Bi3SbAs2 (Cm) was studied in r2SCAN meta-GGA, where its formation energy from the elements equals -0.01 eV atom⁻¹.
CaCu3Se3 (P63/mmc) was studied in r2SCAN+rVV10, where its formation energy from the elements equals -0.74 eV atom⁻¹.